First-principles data

Within r²SCAN+D3(BJ), triclinic elemental nitrogen (P-1) (at 2 GPa) is found to have a frequency of the lowest Γ-point optical mode (negative values denote imaginary frequencies) of 91.37 cm⁻¹. Within DFT (r2SCAN), rhombohedral Ge2La2Se (R-3m) (shear strain of +1.5% between the [0001] and [11-20] directions) is found to have a frequency of the lowest Γ-point optical mode (negative values denote imaginary frequencies) of 86.01 cm⁻¹. Within HSE06+D3(BJ), trigonal Ga5In3S3Se5 (P3m1) ((0001) plane strained biaxially by +1.5%, remaining dimensions unchanged) is found to have a frequency of the lowest Γ-point optical mode (negative values denote imaginary frequencies) of 14.83 cm⁻¹. Pt2AgAu (P2/m) was studied in DFT (r2SCAN), where its frequency of the lowest Γ-point optical mode (negative values denote imaginary frequencies) equals 65.66 cm⁻¹. tetragonal AgGa2NaTe4 (I-4) was studied in hybrid DFT (HSE06), where its frequency of the lowest Γ-point optical mode (negative values denote imaginary frequencies) equals 29.22 cm⁻¹. monoclinic Al2GaInP2Sb2 (P2) ((001)-plane biaxial strain: +1.2%) was studied in DFT (r2SCAN), where its frequency of the lowest Γ-point optical mode (negative values denote imaginary frequencies) equals 62.31 cm⁻¹. Zr2Al (I4/mcm) was studied in hybrid DFT (HSE06), where its frequency of the lowest Γ-point optical mode (negative values denote imaginary frequencies) equals 107.6 cm⁻¹. trigonal AlAs3In5P3 (P3m1) was studied in PET-MAD-S 1.6 (machine-learned potential), where its frequency of the lowest Γ-point optical mode (negative values denote imaginary frequencies) equals 31.46 cm⁻¹.